Gd replacing Cu in Cu₂O in Pn3̄m was studied in r²SCAN, where its gadolinium Bader net charge at a total defect charge of +2 equals 2.03 e.

Gd replacing Si in sinoite (Si₂ON₂) was studied in r²SCAN, where its gadolinium Bader net charge at a total defect charge of +3 equals 2.12 e and its gadolinium Bader net charge at a total defect charge of -1 equals 2.04 e.

Gd replacing Hf in HfO₂ in P4₂/nmc was studied in r²SCAN, where its gadolinium Bader net charge at a total defect charge of -1 equals 2.21 e.

Within r²SCAN, Gd on C's site in C in Fd-3m (remark: this charge state isn't settled) is found to have a gadolinium Bader net charge at a total defect charge of +1 of 1.53 e.

Within r²SCAN, Gd on La's site in hexagonal La2O3 in P-3m1 (remark: this charge state isn't settled; may be far off, from a poor partition) is found to have a gadolinium Bader net charge at a total defect charge of -1 of 2.14 e.

Gd replacing Cd in wurtzite CdSe in P6₃mc was studied in r2SCAN+rVV10, where its gadolinium Bader net charge at a total defect charge of +1 equals 1.85 e.

Gd replacing C in 4H-SiC (at the 2a Wyckoff position with 4 Si nearest neighbours, average distance 1.89 Å) was studied in r²SCAN, where its gadolinium Bader net charge at a total defect charge of -1 equals 1.20 e.

Within r²SCAN, Gd on Al's site in wurtzite AlN in P63mc is found to have a gadolinium Bader net charge at a total defect charge of 0 of 1.86 e.

Gd replacing Al in CuAu-I GaAlAs₂ (ordered alloy) was studied in r²SCAN, where its gadolinium Bader net charge at a total defect charge of 0 equals 1.66 e.

Within r2SCAN+rVV10, Gd on Mo's site in 2H-MoS2 in P63/mmc is found to have a gadolinium Bader net charge at a total defect charge of 0 of 1.62 e, a gadolinium Bader net charge at a total defect charge of -2 of 1.57 e and a gadolinium Bader net charge at a total defect charge of -3 of 1.55 e.